DFT results

RPBE ΔSCF on r2SCAN+rVV10 geometries run on O-precovered Ru(0001) (0.25 ML, hcp sites, 2×2), surface Ru atom (bonded to O and 9 Ru, and to Si of the adsorbate; 1.2 Å below the adsorbate-free surface's top heavy atom) beside intact adsorbed Si2Cl6, adsorbed at an areal density of 0.99/nm² (remark: its lab check passed, but had no case like this; at best metastable, as a reacted form is lower) finished: core-level Ru 3d5/2 binding energy (from the Fermi level, calibrated to one measured line) = 279.85 eV, core-level Ru 3d5/2 binding-energy shift (relative to the substrate's own line) = -0.15 eV
one-shot HSE06 on r2SCAN+rVV10 orbitals and geometries run on unsupported (110) nanosheet comprising 8 cationic layers of orthorhombic Pca21-Hf0.5Zr0.5O2, polar axis: c, ordering: alternate Hf/Zr planes, surface substitution: O → 2 F, count on each face: 1 per 37 Å² cell (remark: this method missed its lab check; the k-mesh can miss a band edge) finished: ionisation energy (from the bulk band edge, mean of both faces) = 9.07 eV